{"formula": "V-Mn-Fe-Al compound VMnFeAl", "sg": "F-43m, No. 216", "xc": "r²SCAN", "shear modulus [GPa]": 55.3, "Young's modulus [GPa]": 143, "Poisson coefficient": 0.29, "ρ [g cm⁻³]": 5.88, "bulk modulus −V(∂P/∂V) [GPa]": 115, "universal anisotropy": 4.7}